Calculated properties

1. CaPd4Ge2 (P42/mnm), Ag substitutional on Pd, 1 of 16 replaced: r2SCAN substitution energy 0.95 eV
2. ZnSi3O7 (Cc): DD-r2SCANH calculated widest gap near the Fermi level 8.378 eV, calculated gap between filled and empty levels 8.378 eV
3. SrAg5Al7 (Imm2): PET-MAD-S 1.6 (machine-learned potential) bulk modulus 81 GPa
4. Cs2HgClBr3 (Immm), (100) surface, 13.6 Å film: HISS+SOC electron affinity 3.74 eV
5. Sc2TiO5 (Cmcm), (001) surface, 10.0 Å film: HSE06 calculated band gap 5.26 eV
6. Ir2Pt (P-3m1), Ag substitutional on Pt, 1 of 9 replaced: vdW-DF2 density of states within about 0.4 eV of the Fermi level 1.157 states/eV per atom
7. ordered TaW0.5Mo1.5N2 (P4mm): PBEsol density of states within about 0.2 eV of the Fermi level 0.299 states/eV per atom, shear modulus (Hill average) 184.4 GPa, Young's modulus (Hill average) 469.9 GPa, elastic constant C11 591.3 GPa, elastic constant C12 314.7 GPa, elastic constant C13 183.7 GPa
8. Sc4Ru7Ge6 (Im-3m), Mn substitutional on Ru (6-fold site), 1 of 14 replaced: r2SCAN density of states within about 0.4 eV of the Fermi level 0.675 states/eV per atom, spin polarisation near the Fermi level 4.07 %, largest spin moment on one atom 3.178 μB
9. CaScAu4 (P4/mmm), (1 1 0) slab, 10.1 Å thick: r2SCAN work function 3.63 eV
10. Ti5NbAl6 (Immm): PBEsol density of states within about 0.4 eV of the Fermi level 0.801 states/eV per atom
11. A-type Y2O3 (P-3m1), W substituting for Y, 1 in 18: TASK calculated gap between filled and empty levels 2.856 eV
12. PbHg4Se5 (Imm2): r2SCAN electron effective mass 0.49 m_e
13. Hf4SnSe8Te2 (P3m1), Sb substitutional on Te (site 1 of 2), 1 of 6 replaced: PET-OMAD-S (machine-learned potential) (remark: doubtful: it includes the strain energy of another functional's geometry) substitution energy 1.35 eV
14. AgCd2AlSe4 (I-42m), (100) surface, 15.0 Å film: r2SCAN ionization potential 6.17 eV
15. Pt6CuSb (Fm-3m), Ge substituting for Sb, 1 in 4: HSE06 density of states within about 0.4 eV of the Fermi level 0.498 states/eV per atom
16. ordered Al0.5In0.5O (I4mm): r2SCAN density 4.809 g/cm³, mean distance to the nearest neighbour 1.980 Å, mean distance from In to its 4 nearest neighbours 2.232 Å, mean distance from Al to its 4 nearest neighbours 1.896 Å
17. monoclinic BaIrO3 (C2/m), N substitutional on O (site 1 of 6), 1 of 18 replaced: SevenNet-l3i5 (machine-learned potential) substitution energy 3.02 eV
18. YIn2SnSe4 (P2/m): HSE06 density of states within about 0.4 eV of the Fermi level 0.262 states/eV per atom
19. SnGe7 (Imm2), neutral Ge vacancy (site 5 of 7), 32-atom cell, Ge-rich: r2SCAN formation energy 2.02 eV
20. VCr5 (Cmmm), (0 1 0) slab, 18.0 Å thick: LDA work function 4.45 eV
21. MnPt2Sn4 (R-3m), (10-11) surface, 11.1 Å film: r2SCAN mean distance to the nearest neighbour 2.691 Å, distance between the film's outermost nuclei 9.850 Å, shortest distance between two atoms 2.637 Å
22. Ge3Bi2Te6 (P1), Al substitutional on Ge (site 3 of 3), 1 of 9 replaced: r2SCAN+rVV10 density of states within about 0.4 eV of the Fermi level 0.182 states/eV per atom
23. Pd12Ag3Ge (P4/mmm), neutral Ge antisite on the Pd site (site 2 of 5), simulation box of 32 atoms: PBEsol density of states within about 0.4 eV of the Fermi level 0.794 states/eV per atom
24. Hf9Re4O3 (P63/mmc), neutral interstitial Re, simulation box of 32 atoms: r2SCAN largest shift of a host atom 0.103 Å
25. BaMn2PAs (I4mm), (1 0 0) slab, 7.6 Å thick: HSE06 magnetic moment 1.52 μB/atom
26. SrMo2Si2C (P4/mmm), P substitutional on C, 1 of 4 replaced: PBEsol substitution energy 0.14 eV
27. NbMo (P4/nmm), (1 0 0) slab, 9.0 Å thick: PBEsol work function 4.49 eV
28. Ir8Ni (Immm): r2SCAN density 21.23 g/cm³, mean distance to the nearest neighbour 2.690 Å, mean distance from Ni to its 12 nearest neighbours 2.699 Å
29. LaPdAuGe2 (P4/nmm), (100) surface, 4.4 Å film: HSE12 calculated band gap 0.00 eV
30. Sr4PbSe5 (I4/m), (1 0 0) slab, 9.8 Å thick: r2SCAN+rVV10 calculated band gap 2.39 eV
31. Co2ZnGe (P4/mmm), Cu substituting for Co, 1 in 16: r2SCAN substitution energy -0.35 eV
32. Ta3V8Au (P3m1), neutral missing vanadium atom (site 3 of 4), simulation box of 36 atoms: PBEsol density of states within about 0.4 eV of the Fermi level 1.085 states/eV per atom